DFT results

We ran DFT (PBEsol) on the monoclinic VMoAs₄ (010) surface (Cm) (9.8 Å thick film) and found that its surface energy γ is 1.61 J m-2.
We ran r2SCAN meta-GGA on the monoclinic Pd₃AuCu (001) surface (C2/c) (6.7 Å thick film) and found that its surface energy γ is 1.40 J m-2.
When the (001) surface of Mo3Zn2N (P4132) (6.7 Å film) is calculated with DFT (PBEsol), the surface energy γ is 2.70 J m-2.
We ran DFT (PBEsol) on the tetragonal IrCo₅Ni (100) surface (I4mm) (6.3 Å thick film) and found that its surface energy γ is 2.80 J m-2.